crystal  symmetry  system  method  remark  result
Nb2PtPd9  P4/mmm  neutral antisite platinum on the niobium sublattice, 24-atom simulation cell  HSE  -  average DOS within approximately ±0.4 eV of the Fermi level 0.411 states/eV per atom
PdS  P63/mmc  (11-20) facet, 9.0 Å slab  GGA-PBEsol  -  surface energy γ 0.64 J/m²
CaH12O6Cl2  P321  N substituting for O (3-fold site), 1 in 12  rVV10  -  total spin magnetic moment of the cell 1 Bohr magnetons; maximum local spin moment 0.615 Bohr magnetons
SnGeO3  P21/c  ultrathin sheet, 1 monolayer  r2SCAN+rVV10  -  cleavage energy E_cl 0.18 J/m²
PdTl2Cl6  Fm-3m  -  MGGAC  -  electron effective mass 0.84 m₀
CaHgO2  P63/mmc  -  HISS  -  electron effective mass 0.77 m₀
SrMg5Pd2  Immm  (010) facet, 12.2 Å slab  WC  -  WF 2.63 eV
MnCuIn2  P4/mmm  -  HISS  doubtful: it relaxed to a cell whose proportions differ from the given one's by over 8%  computed band-gap energy 0.00 eV
CaCu2O3  Pmmn  rhodium at the copper position, 25% Rh-doped  r²SCAN  -  average DOS within approximately ±0.4 eV of the Fermi level 0.390 states/eV per atom
Sc2PAs  P63/mmc  -  TASK  -  average DOS within approximately ±0.2 eV of the Fermi level 0.092 states/eV per atom
ThSi2  P6/mmm  neutral Si vacancy, 24-atom cell, Si-rich  r2SCAN+SOC  doubtful: it includes the strain energy of another functional's geometry  defect formation energy 0.23 eV
NiS6F2  C2/m  ultrathin sheet, 1 monolayer  r2SCAN+rVV10  not the ground state; doubtful: it includes the strain energy of another functional's geometry  E_f -0.54 eV atom⁻¹
CoAu2CuSn4  P2/m  cadmium at the copper position, site fraction 1/4  GAM  doubtful: it includes the strain energy of another functional's geometry  substitutional energy 0.83 eV
Sc6Sn2O  P-3m1  (0001) facet, 5.1 Å slab  r2SCAN+D3(BJ)-ATM  -  average DOS within approximately ±0.2 eV of the Fermi level 1.107 states/eV per atom
BaSi2  P6/mmm  gold at the silicon position, 12.5% Au-doped  mBEEF  -  average DOS within approximately ±0.4 eV of the Fermi level 0.369 states/eV per atom
KLi2AsBr6  R-3  -  HSEsol  -  computed band-gap energy 3.92 eV
Co2PtRh12  I4/m  -  r²SCAN  -  average DOS within approximately ±0.4 eV of the Fermi level 1.260 states/eV per atom; spin polarization near the Fermi level -1.17 %; maximum local spin moment 2.234 Bohr magnetons; ΔE_mix vs. I4/m PtRh4 and I4/m CoRh4 -0.735 meV per atom
Ti3Te4  C2/m  (110) facet, 7.1 Å slab  GGA-PBEsol  -  WF 4.44 eV
ScAuCuGa  F-43m  (110) facet, 6.7 Å slab  HSE  -  WF 4.12 eV
La2Cu9Mn3P7  P-6  arsenic at the phosphorus position (next to 3 Cu and 6 Mn), site fraction 1/14  r²SCAN  not the ground state  lattice parameter a 9.645 Å; c-axis length 3.905 Å; average distance from the dopant site to its 9 nearest neighbors 2.636 Å; ΔV/V (per-atom volumes) 0.739 %
CaSc4NiO8  R3m  -  HSE  -  computed largest gap near E_F 4.886 eV; computed gap between the highest occupied and lowest unoccupied levels 4.886 eV; maximum local spin moment 1.734 Bohr magnetons
WMoS3Te  Pm  sheet, 1 layer  GW (G₀W₀@PBE)  -  computed band-gap energy 2.31 eV
Zr3TaCr8  Cm  molybdenum at the zirconium position (next to 12 Cr, 3 Ta and 1 Zr), site fraction 1/9  MS-B86bl  -  average DOS within approximately ±0.4 eV of the Fermi level 0.776 states/eV per atom
HfTi5C3N3  P4mm  neutral carbon vacancy (site 3 of 3), 48-atom simulation cell  TM  -  average DOS within approximately ±0.4 eV of the Fermi level 0.331 states/eV per atom
Nb2Mo3  R-3m  (11-20) facet, 9.0 Å slab  r2SCAN+rVV10  -  surface energy γ 3.08 J/m²
Sr2Au4AgSn3  P-4m2  neutral antisite strontium on the tin sublattice (5-fold site), 30-atom simulation cell  r²SCAN  -  average DOS within approximately ±0.4 eV of the Fermi level 0.346 states/eV per atom
AgCu2PS4  Pmn21  antimony at the sulfur position (site 1 of 3), site fraction 1/16  HSE  doubtful: it includes the strain energy of another functional's geometry  substitutional energy 2.15 eV
CaRuCoAs2  I-4m2  (100) facet, 7.9 Å slab  r²SCAN  doubtful: it includes the strain energy of another functional's geometry  surface energy γ 1.31 J/m²
NaLiPdZnO4  P2/m  -  GGA-PBEsol  -  Debye temperature from elastic constants 428.3 K
NiIn6Bi2  P31m  -  GGA-PBEsol  -  lattice parameter a 7.946 Å; c-axis length 4.118 Å
BaMg2AgGa  I4mm  (100) facet, 7.0 Å slab  HSE  -  WF 3.07 eV
NbNiCuAl  F-43m  -  SevenNet-0 (machine-learned potential)  -  volume 13.9 Å^3/atom